Simulation summary

Ni at the (20-21)[1-210] symmetric tilt grain boundary in hcp Ru, substituting on the most open Ru site, one solute atom per 0.72 nm²
functional: DFT-r2SCAN
remark: this method missed its lab check
segregation energy from a substitutional site in bulk Ru (negative if bound): -0.23 eV